DFT results

formula, space group, method, spin moment at the Cr site [μB]
dichromium nitride, "P-31m, No. 162", vdW-DF2, 1.34